DFT results

(110) ScAuZnIn surface (space group F-43m, cubic), t_film = 4.7 Å | r2SCAN+SOC | work function: 4.21 eV
Co3Zn (space group P-6m2), neutral Zn vacancy, 36-atom cell | PBEsol (remark: doubtful) | net spin moment of the cell: 38.65 μB
CuMoO4-III, ruthenium dopant on a copper site (Ru_Cu), substituted fraction x = 1/4 | PBEsol (remark: not the ground state) | lattice constant a: 4.576 Å | lattice constant b: 4.908 Å | lattice constant c: 5.664 Å | mean distance from the doped site to its 4 nearest neighbours: 1.964 Å | change in volume per atom: -3.517 %
(11-20) ordered Mg0.4Cd0.6S surface (space group R-3m, rhombohedral), t_film = 7.5 Å | HSE06 | calculated smallest direct gap: 1.657 eV
KAuC2 (space group P4/mmm), neutral Au vacancy, 32-atom cell | LDA (remark: doubtful: the moment doesn't fit the electron count, so bands are partly filled on this k-mesh) | net spin moment of the cell: 0.702 μB | largest spin moment on one atom: 0.279 μB
RbCl3 (space group P-1), (100) surface, 11.0 Å film | HSE06 | surface energy: 0.06 J/m²
Na3MoO3F3 (space group R3, rhombohedral), neutral sodium vacancy defect (Vac_Na) (site 3 of 3), 30-site supercell | PBEsol | net spin moment of the cell: 1 μB | largest spin moment on one atom: 0.215 μB
BaFeO6I (space group P312) | r2SCAN+rVV10 (remark: not the ground state) | electron effective mass: 1.09 electron masses
Pb4O2SBr2 (space group C2/m) | SevenNet-0 (machine-learned potential) | formation energy: -1.03 eV per atom
ordered Cd0.5Zn0.5SiAs2 (space group I-4, tetragonal) | PBEsol | volume: 22.6 Å³ per atom
Y4LuP5 (space group I4/m, tetragonal) | HSE06 | calculated band gap: 0.00 eV
LaBS3 (space group P21/m), (100) surface, 20.1 Å film | HISS | ionization energy: 6.50 eV